* Sc$_{2}$GaN$_{3}$ (Cmc2$_{1}$, No. 36): r²SCAN energy of formation -1.5 eV per atom
* NbO$_{2}$ (P2$_{1}$/c, No. 14): r²SCAN density 6.37 g/cm³, cohesive energy 6.78 eV/atom, states at Fermi level 0.073 per eV per atom [observed: NbO2 (I41/a): density = 5.9 g/cm³ (X-ray); NbO2 (tetragonal, I41/a): cohesive energy = 6.9272 eV per atom (0 K)]